Within MACE-MPA-0 (machine-learned potential), NbRu$_4$CuAl$_4$ [Amm2, #38] is found to have a bulk modulus of 201 GPa.
Ti$_2$WAl (110) [P4/mmm, #123] (9.1 Å thick) was studied in DFT-PBEsol, where its work function equals 4.62 eV.
Within PET-MAD-S 1.6 (machine-learned potential), BaAsF (001) [Cmcm, #63] (10.7 Å thick) is found to have a surface energy of 0.48 J/m2.
Copper replacing rhodium ($\mathrm{Cu_{Rh}}$) in Mg$_3$Rh$_2$PdIn$_3$ [P$\bar{6}$2m, #189] (1 out of 6) was studied in r2SCAN+rVV10, where its substitution energy equals 1.11 eV.